With DFT-HSE06, we obtain for a (0001)-oriented surface of MoPt3Ni3 intermetallic in P6_3/m (6.4 Å thick film) (remark: doubtful: it includes the strain energy of another functional's geometry) an E_surf of 1.90 J/m2.
With r²SCAN+SOC, we obtain for a (10-10)-oriented surface of Zr6Ga2Al intermetallic in P-62m (13.0 Å thick film) (remark: doubtful: it includes the strain energy of another functional's geometry) an E_surf of 1.90 J/m2.
Calculations on a (101)-oriented surface of Ti2Cr intermetallic in I4/mmm (11.6 Å thick film) with DFT-HSE06 (remark: doubtful: it includes the strain energy of another functional's geometry) yield an E_surf of 2.51 J/m2.
With DFT-PBEsol, we obtain for a (111)-oriented surface of AuCu3-type YTl3 (5.4 Å thick film) an E_surf of 0.72 J/m2.
With r²SCAN+D4, we obtain for the (11-20) surface of In2Al2NP3 in P3m1 (7.7 Å film) (remark: doubtful: it includes the strain energy of another functional's geometry) an E_surf of 0.83 J/m2.
Calculations on a (110)-oriented surface of wolframite-type MgMoO4 (10.9 Å thick film) with DFT-r2SCAN yield an E_surf of 0.82 J/m2.
With PET-OMat-S (machine-learned potential), we obtain for the (11-20) surface of Pt2Ni3Sn4 in P3m1 (8.3 Å film) an E_surf of 1.00 J/m2.
Calculations on the (11-20) surface of ZrAuCu in P-6m2 (13.4 Å film) with DFT-HSE06 (remark: doubtful: it includes the strain energy of another functional's geometry) yield an E_surf of 1.89 J/m2.
With DFT (LDA), we obtain for the (10-10) surface of Ca2Pd3Sb in P63/mmc (9.7 Å film) (remark: doubtful: it includes the strain energy of another functional's geometry) an E_surf of 1.31 J/m2.
Calculations on a (001)-oriented surface of Co3PdNi intermetallic in Cmcm (8.1 Å thick film) with SevenNet-0 (machine-learned potential) yield an E_surf of 1.61 J/m2.
With DFT-HSE06, we obtain for a (110)-oriented surface of HfZr4Ag intermetallic in P4/mmm (4.4 Å thick film) (remark: doubtful: it includes the strain energy of another functional's geometry) an E_surf of 1.47 J/m2.
Calculations on a (110)-oriented surface of B2PAs in I-42d (9.8 Å thick film) with DFT-PBEsol yield an E_surf of 1.93 J/m2.
With DFT-HSE06, we obtain for a (100)-oriented surface of magnesium nickel phosphide (MgNiP) in P4/nmm (11.3 Å thick film) (remark: doubtful: it includes the strain energy of another functional's geometry) an E_surf of 1.16 J/m2.
With DFT-PBEsol, we obtain for the (010) surface of SrSn5 in Immm (13.9 Å film) an E_surf of 0.70 J/m2.
With DFT-PBEsol, we obtain for the (110) surface of MnAu2Sn6 in Immm (11.1 Å film) an E_surf of 0.57 J/m2.
Calculations on the (010) surface of SnSi3C in Imm2 (7.5 Å film) with DFT-HSE06 (remark: doubtful: it includes the strain energy of another functional's geometry) yield an E_surf of 1.55 J/m2.